Computed values

Calculations on Hf solute in VN (P-6m2) (Δμ<sub>i</sub> ≤ 0 and vacancy E<sub>f</sub> ≥ 0 as the only bounds on the rich limits, no limits from other compounds) with PBEsol on r2SCAN geometries (remark: the same calculation in r2SCAN missed its lab check; this route is in doubt) yield an equilibrium activation energy of diffusion by V vacancies, from its most stable site (V-rich) of 6.87 eV and an equilibrium activation energy of diffusion by V vacancies, from its most stable site (N-rich) of 4.11 eV.

Calculations on Os solute in V<sub>2</sub>N (P-31m) (Δμ<sub>i</sub> ≤ 0 and vacancy E<sub>f</sub> ≥ 0 as the only bounds on the rich limits, no limits from other compounds) with RPBE on r2SCAN geometries (remark: the same calculation in r2SCAN missed its lab check) yield an equilibrium activation energy of diffusion by V vacancies, from its most stable site (V-rich) of 4.81 eV and an equilibrium activation energy of diffusion by V vacancies, from its most stable site (N-rich) of 3.53 eV.